Q: What does DFT-PBE give for orthorhombic ErVB4 (erbium vanadium boride) (Cmmm)?
A: The formation energy is -0.73 eV per atom.

Task: estimate the r²SCAN with spin-orbit coupling, self-consistent result for orthorhombic Ir-Mn-Al compound Ir2MnAl (Cmcm).
Answer: self-consistent anisotropy constant K in r2SCAN 1.08 MJ/m³ and self-consistent anisotropy energy per magnetic atom in r2SCAN 0.370 meV

Task: estimate the r²SCAN+U result for double perovskite SFWO.
Answer: magnetic moment 0.00 μB per atom

Task: estimate the DFT (r2SCAN) result for monoclinic ordered Na0.5Li0.5N3 (C2/m).
Answer: volume 12.2 Å³ per atom

Task: estimate the DFT (r2SCAN) result for orthorhombic Li2CaF4 (lithium calcium fluoride) (Cmcm).
Answer: bulk modulus 68 GPa

Task: estimate the DFT (r2SCAN) result for monoclinic V2O5H3 (Cm).
Answer: energy above competing phases 5 meV/atom

Q: What does r²SCAN+D4 give for monoclinic B2S3Cl2 (P21)?
A: The magnetic moment is 0.00 μB per atom.

Task: estimate the r²SCAN+U result for rhombohedral VSiO3 (R-3).
Answer: density 4.61 g/cm³

Q: What does r²SCAN+rVV10 give for LaAuOTe (P4/nmm)?
A: The magnetic moment is 0.00 μB per atom.

Q: What does PBE0 give for rhombohedral rubidium hexafluorobismuthate (R-3)?
A: The magnetic moment is 0.00 μB per atom.

Task: estimate the DFT-PBE result for orthorhombic Li2CoCl4 (lithium cobalt chloride) (Cmmm).
Answer: volume 19.5 Å³ per atom

Task: estimate the hybrid DFT (HSE06) result for NaSrPtH3 (P63/mmc).
Answer: formation energy -0.51 eV per atom

Task: estimate the DFT-PBE result for cubic Laves phase Al2Sc.
Answer: magnetic moment 0.00 μB per atom

Q: What does DFT (r2SCAN) give for trigonal CsCr3O8 (cesium chromium oxide) (P-3)?
A: The formation energy is -2.07 eV per atom.

Q: What does PET-MAD, by classical dynamics give for YBiCl6 (P-3) (element: Cl, temperature: 600, vacancies: 2)?
A: The log10 of Cl's tracer diffusion coefficient (or its upper limit) at 600 K with 2% of its sites empty, in dynamics under a universal potential is -6.83 cm²/s and the log10 of Cl's ionic conductivity (or its upper limit) at 600 K with 2% of its sites empty, in dynamics under a universal potential is -1.89 S/cm.

Task: estimate the r²SCAN+rVV10 result for CsK4Cl5 (C2/m).
Answer: density 2.19 g/cm³, energy above competing phases 72 meV/atom and cohesive energy 3.33 eV/atom